DFT results

Formula & Symmetry & Functional & Compression modulus [GPa] \\
\hline
hexagonal Zr$_{7}$B$_{10}$S$_{2}$ & P$\bar{6}$m2 & PBE & 211 \\
half-Heusler TiRhBi & - & r2SCAN & 138 \\